{"formula": "TaI2 + O channel of gas-phase TaOI2 dissociation", "xc": "ωB97M-V//ωB97X-D3(BJ)", "remark": "not checked against measurements; a ground state's spin is unsure", "bond dissociation energy at 0 K [eV]": 8.10}
{"formula": "gas-phase dissociation Ru(PhEt)(dmbd) → Ru(PhEt) + dmbd", "case": "PhEt: ethylbenzene, dmbd: 2,3-dimethylbutadiene", "xc": "PBE0-D3(BJ)//ωB97X-D3(BJ)", "remark": "not checked against measurements", "bond dissociation energy at 0 K [eV]": 3.66}
{"formula": "the gas-phase dissociation NI → N + I", "xc": "ωB97M-V//ωB97X-D3(BJ)", "remark": "not checked against measurements", "bond dissociation energy at 0 K [eV]": 1.55}
{"formula": "gas-phase dissociation MoOCl(NEtMe) → MoO(NEtMe) + Cl", "xc": "r²SCAN-D4//ωB97X-D3(BJ)", "remark": "not checked against measurements; a ground state's spin is unsure", "bond dissociation energy at 0 K [eV]": 4.46}
{"formula": "the gas-phase dissociation Hf(MeCp)(NMe2)2 → Hf(MeCp)(NMe2) + NMe2", "xc": "ωB97M-V//ωB97X-D3(BJ)", "remark": "not checked against measurements; a ground state's spin is unsure; spin-contaminated", "bond dissociation energy at 0 K [eV]": 3.88}
{"formula": "gas-phase dissociation AlMeBr2 → AlMeBr + Br", "xc": "ωB97M-V//ωB97X-D3(BJ)", "remark": "not checked against measurements", "bond dissociation energy at 0 K [eV]": 4.37}
{"formula": "the gas-phase dissociation Mo(CO)(NO) → Mo(CO) + NO", "xc": "CCSD(T)//ωB97X-D3(BJ)", "remark": "not checked against measurements; some of this molecule's thresholds have a large triples correction; a ground state's spin is unsure; spin-contaminated", "bond dissociation energy at 0 K [eV]": 3.05}
{"formula": "gas-phase MnBr(CO) fragmentation yielding MnBr and CO", "xc": "B2GP-PLYP-D3(BJ)//ωB97X-D3(BJ)", "remark": "not checked against measurements; spin-contaminated", "bond dissociation energy at 0 K [eV]": 0.29}
{"formula": "CN + H channel of gas-phase HCN dissociation", "case": "parent molecule: hydrogen cyanide", "xc": "B2GP-PLYP-D3(BJ)//ωB97X-D3(BJ)", "remark": "not checked against measurements", "bond dissociation energy at 0 K [eV]": 5.51}
{"formula": "gas-phase dissociation Hdmpd → CH3C(CH)CH3 + CH3CCH2", "case": "parent molecule: 2,4-dimethyl-1,3-pentadiene", "xc": "ωB97M-V//ωB97X-D3(BJ)", "remark": "not checked against measurements", "bond dissociation energy at 0 K [eV]": 4.72}
{"formula": "gas-phase dissociation WF5(NEtMe) → WF4(NEtMe) + F", "xc": "PBE0-D3(BJ)//ωB97X-D3(BJ)", "remark": "not checked against measurements", "bond dissociation energy at 0 K [eV]": 4.40}
{"formula": "the gas-phase dissociation SnF4(PMe3) → SnF3(PMe3) + F", "xc": "PBE0-D3(BJ)//ωB97X-D3(BJ)", "remark": "not checked against measurements", "bond dissociation energy at 0 K [eV]": 4.73}
{"formula": "GaCl2(CO) + Cl channel of gas-phase GaCl3(CO) dissociation", "xc": "PBE0-D3(BJ)//ωB97X-D3(BJ)", "remark": "not checked against measurements", "bond dissociation energy at 0 K [eV]": 4.21}
{"formula": "gas-phase dissociation SnMe2Br2 → SnMe2Br + Br", "xc": "CCSD(T)//ωB97X-D3(BJ)", "remark": "not checked against measurements", "bond dissociation energy at 0 K [eV]": 3.48}
{"formula": "the gas-phase dissociation SbF2Br → SbF2 + Br", "xc": "B2GP-PLYP-D3(BJ)//ωB97X-D3(BJ)", "remark": "not checked against measurements", "bond dissociation energy at 0 K [eV]": 3.01}
{"formula": "the gas-phase dissociation Ga(PH3) → Ga + PH3", "xc": "CCSD(T)//ωB97X-D3(BJ)", "remark": "not checked against measurements", "bond dissociation energy at 0 K [eV]": 0.16}
{"formula": "TaF2(NH2) + F channel of gas-phase TaF3(NH2) dissociation", "xc": "B2GP-PLYP-D3(BJ)//ωB97X-D3(BJ)", "remark": "not checked against measurements", "bond dissociation energy at 0 K [eV]": 5.75}
{"formula": "gas-phase dissociation WF5(OEt) → WF4(OEt) + F", "xc": "PBE0-D3(BJ)//ωB97X-D3(BJ)", "remark": "not checked against measurements", "bond dissociation energy at 0 K [eV]": 4.92}
{"formula": "HfCl2(NSi2H6) + Cl channel of gas-phase HfCl3(NSi2H6) dissociation", "xc": "r²SCAN-D4//ωB97X-D3(BJ)", "remark": "not checked against measurements", "bond dissociation energy at 0 K [eV]": 5.28}
{"formula": "TaH2Cl2 + Cl channel of gas-phase TaH2Cl3 dissociation", "xc": "PBE0-D3(BJ)//ωB97X-D3(BJ)", "remark": "not checked against measurements", "bond dissociation energy at 0 K [eV]": 4.20}
{"formula": "the gas-phase dissociation ZrCl3(OCH2CF3) → ZrCl2(OCH2CF3) + Cl", "xc": "B2GP-PLYP-D3(BJ)//ωB97X-D3(BJ)", "remark": "not checked against measurements", "bond dissociation energy at 0 K [eV]": 5.01}
{"formula": "the gas-phase dissociation PdCp(allyl) → PdCp + allyl", "xc": "PBE0-D3(BJ)//ωB97X-D3(BJ)", "remark": "not checked against measurements; a structure keeps a stray imaginary mode", "bond dissociation energy at 0 K [eV]": 2.93}
{"formula": "the gas-phase dissociation Pd(allyl)F → Pd(allyl) + F", "xc": "B2GP-PLYP-D3(BJ)//ωB97X-D3(BJ)", "remark": "not checked against measurements", "bond dissociation energy at 0 K [eV]": 4.51}
{"formula": "PdI + I channel of gas-phase PdI2 dissociation", "xc": "ωB97M-V//ωB97X-D3(BJ)", "remark": "not checked against measurements; unsure, as CCSD(T) disagrees; includes a large, rough spin-orbit shift", "bond dissociation energy at 0 K [eV]": 1.32}